Computed values

We ran DFT-r2SCAN on ScB3C in Pbam, no. 55 and found that its density ρ is 3.04 g cm⁻³, its decomposition energy (negative if stable) is 291 meV/atom, its crystal binding energy relative to isolated atoms is 6.33 eV/atom and its N(EF) is 0.27 per eV per atom.